Na6Cr2O7 (Pc) / PBE+U / magnetization M: 0.27 μB per atom
Hf3S4Se2, sheet / HSE06@PBE / calculated Eg^dir: 1.863 eV
SiGe (Pmma), -3% biaxial strain in the (010) plane, other dimensions held / GGA-PBE / lowest zone-center optical phonon frequency (negative if imaginary): 90.50 cm⁻¹
CdMnCl4, two-dimensional crystal, in-plane εxx = εyy = +2.4% / GGA-PBEsol / highest spin magnetic moment among all atomic sites: 4.336 μ_B / strain energy: 4.838 meV/atom / average in-plane stress (tensile positive): 0.978 N/m